First-principles data

* Nb₃Si₂ (P4/mbm), Fe_Nb center (4-fold site), 16.7% Fe: PBEsol+SOC electronic DOS in a window of about ±0.4 eV centered on the Fermi energy 0.638 states/eV per atom, total spin magnetic moment of the cell 1.92 μ_B, maximum site-projected spin moment 1.976 μ_B, largest absolute orbital contribution to an atom's magnetic moment 0.088 μ_B
* Al₂AuCu₃ (C2/c), neutral V_Al center, 48-atom cell: r2SCAN electronic DOS in a window of about ±0.4 eV centered on the Fermi energy 0.231 states/eV per atom
* hcp Al (P63/mmc), Pt substituting for Al, 1 in 36: optB88-vdW (remark: doubtful) electronic DOS in a window of about ±0.4 eV centered on the Fermi energy 0.375 states/eV per atom
* Rh₉Ti₂Zn (P4/mmm), neutral V_Zn center, 48-atom cell: PBEsol electronic DOS in a window of about ±0.4 eV centered on the Fermi energy 0.942 states/eV per atom
* Ti2NbTe6 (C2/m): BEEF-vdW electronic DOS in a window of about ±0.4 eV centered on the Fermi energy 0.619 states/eV per atom
* CuGaTa₄ (I422): SG4 electronic DOS in a window of about ±0.4 eV centered on the Fermi energy 0.717 states/eV per atom
* Au₃Ca₂In₂Pd (P3m1), Na_Ca center (14-fold site), 1 in 8: MS-B86bl electronic DOS in a window of about ±0.4 eV centered on the Fermi energy 0.425 states/eV per atom
* CoLa₂ (R3̄m): r2SCAN electronic DOS in a window of about ±0.4 eV centered on the Fermi energy 0.877 states/eV per atom